r2SCAN gives Al5GaFe6 (#65) an aluminum 3p occupation number per atom of 2.5 and an occupied Al 3p band center relative to the Fermi level of -4.32 eV.

r2SCAN gives AgEuFr2F6 (#225) an average electron effective mass of 13.00 m_0.

r2SCAN predicts that KZn3F9 (P6/mmm) has a volume per atom of 13.7 Å3/atom.

r2SCAN gives OsOF3 (P212121) a B/G of 1.18, a longitudinal wave speed c_L of 3.73 km s⁻¹, a sound velocity v_T (shear mode) of 2.36 km s⁻¹, a mean sound speed of 2.59 km s⁻¹, a Θ_D of 336 K and a minimum lattice contribution to the thermal conductivity of 0.89 W/m-K.

r2SCAN predicts that AlTiPt2 (#59) has an imaginary part of the interband dielectric function at 0.5 eV of 37, an imaginary part of the interband dielectric function at 0.75 eV of 40, an imaginary part of the interband dielectric function at 1 eV of 29, an imaginary part of the interband dielectric function at 1.25 eV of 27, an imaginary part of the interband dielectric function at 1.5 eV of 28 and an imaginary part of the interband dielectric function at 2 eV of 20.

r2SCAN+U predicts that PuNaF5 (#2) has a volume per atom of 14.0 Å3/atom.

r2SCAN+U gives Ni5O8 (#166) an elastic stiffness C11 of 328 GPa, an elastic stiffness C12 of 98.5 GPa, an elastic stiffness C13 of 62.3 GPa, an elastic stiffness C33 of 162 GPa, an elastic stiffness C44 of 47.5 GPa and an elastic stiffness C14 of -2.9 GPa.

r2SCAN gives SnZnY2 (#11) a shortest Zn–Sn distance of 2.75 Å and a shortest Y–Zn distance of 3.07 Å.

HSE06 predicts that PaOAt2 (R3m) has a maximum absolute local magnetic moment on Pa (atomic-sphere integration) of 0.67 μ_B.

r2SCAN predicts that Al3Ag2Y3 (#63) has a width of the hyperbolic region of 0.00 eV and a ⟨ε_2^inter⟩ (800–2500 nm) of 41.

r2SCAN+rVV10 gives C15H14BrCuN3O2 (P-1) a formation energy relative to the convex hull of 206 meV per atom, an energy of cohesion of 4.99 eV atom⁻¹ and a crystallographic density D_x of 1.80 g/cm^3.

r2SCAN+rVV10 predicts that PaOBrCl (#160) has a magnitude of m_s(Pa) with SOC of 0.58 μ_B and a net spin magnetisation including spin-orbit coupling of 0.93 μB per formula unit.

r2SCAN predicts that Ba3In2 (C2/c) has a partial DOS of Ba 5d states at E_F per eV and Ba atom of 0.57, a partial DOS of In 5s states at E_F per eV and In atom of 0.010 and a partial DOS of In 5p states at E_F per eV and In atom of 0.74.

r2SCAN+rVV10 gives SnInBa2Te5 (#36) a mean atoms-in-molecules (AIM) charge on Ba of 1.41 e, a mean atoms-in-molecules (AIM) charge on In of 0.79 e, a mean atoms-in-molecules (AIM) charge on Sn of 0.77 e and a mean atoms-in-molecules (AIM) charge on Te of -0.87 e.

r2SCAN predicts that CuLi4NBr2 (#71) has a formation energy relative to the convex hull of 20 meV per atom, an energy of cohesion of 3.24 eV atom⁻¹ and a crystallographic density D_x of 3.20 g/cm^3.

r2SCAN predicts that RuRb2Cs2O4 (#12) has a mean atoms-in-molecules (AIM) charge on Cs of 0.81 e, a mean atoms-in-molecules (AIM) charge on Rb of 0.82 e, a mean atoms-in-molecules (AIM) charge on Ru of 1.41 e and a mean atoms-in-molecules (AIM) charge on O of -1.17 e.

r2SCAN gives In4IrY (#63) an electronic DOS at the Fermi energy of 0.34 per eV per atom.

r2SCAN gives Ag5Zn (P4/mmm) a modulus of rigidity (G) of 28.9 GPa, an elastic modulus of 79.5 GPa, a Poisson ratio (ν) of 0.37, a crystallographic density D_x of 10 g/cm^3, a modulus of hydrostatic compression of 105 GPa and a universal anisotropy of 2.0.

r2SCAN gives Ga2Ni4Ba (#136) a bare plasma frequency ω_pl of 3.26 eV, an RMS Fermi velocity of 3.61 ×10⁵ m/s, a product of resistivity and mean free path of 18.6 ×10⁻¹⁶ Ω m², a lowest plasma frequency ω_p of 2.65 eV, a maximum plasma frequency of 4.22 eV and a ρλ product along the best axis of 10.9 ×10⁻¹⁶ Ω m².

r2SCAN gives ordered PdIn0.5Al0.5 (#123) an aluminum 3p occupation number per atom of 2.1 and an occupied Al 3p band center relative to the Fermi level of -4.21 eV.

r2SCAN gives RuFeNbSc (#99) a modulus of rigidity (G) of 83.8 GPa, an elastic modulus of 214 GPa, a Poisson ratio (ν) of 0.28, a crystallographic density D_x of 7.90 g/cm^3, a modulus of hydrostatic compression of 162 GPa and a universal anisotropy of 0.40.

HSE06 predicts that AuNaH3 (#2) has a calculated E_gap of 2.55 eV.

r2SCAN predicts that C14 Laves phase Os2Er has an electronic DOS at the Fermi energy of 1.01 per eV per atom.

r2SCAN+rVV10 predicts that Bi2Pb3Se6 (#166) has an enthalpy of formation of -0.56 eV atom⁻¹.

r2SCAN predicts that InPtRhHf (#216) has a mean atoms-in-molecules (AIM) charge on Hf of 1.83 e, a mean atoms-in-molecules (AIM) charge on Rh of -0.98 e, a mean atoms-in-molecules (AIM) charge on Pt of -1.43 e and a mean atoms-in-molecules (AIM) charge on In of 0.59 e.

r2SCAN predicts that RhCaSi2 (#63) has an electronic DOS at the Fermi energy of 0.39 per eV per atom.

r2SCAN gives MnCu4Au (Cmmm) a manganese 3d occupation number per atom of 5.5, an occupied Mn 3d band center relative to the Fermi level of -3.35 eV, a copper 3d occupation number per atom of 9.8, an occupied Cu 3d band center relative to the Fermi level of -2.93 eV, a gold 5d occupation number per atom of 9.7 and an occupied Au 5d band center relative to the Fermi level of -5.47 eV.

r2SCAN gives AuSc2 (#189) a mean atoms-in-molecules (AIM) charge on Sc of 1.48 e and a mean atoms-in-molecules (AIM) charge on Au of -2.96 e.

r2SCAN+rVV10 gives YbCa2SbBr3 (#123) a hole effective mass in the ab plane of 37 m_0 and a m*_h,∥c of 16 m_0.

r2SCAN + SOC gives LiSrAsS3 (P21/c) a valence-band spin splitting of 0.00 meV, a spin-splitting parameter α of the valence band of 0.00 eV Å, a conduction-band spin splitting Δ_c of 0.00 meV and a k-linear conduction-band spin-splitting coefficient of 0.00 eV Å.

HSE06 predicts that Nd4S3Br6 (#15) (remark: 4f levels left out) has a calculated E_gap of 3.74 eV.

r2SCAN+rVV10 predicts that Ga6CaSe10 (#5) has a formation energy relative to the convex hull of 8 meV per atom, an energy of cohesion of 3.67 eV atom⁻¹ and a crystallographic density D_x of 4.77 g/cm^3.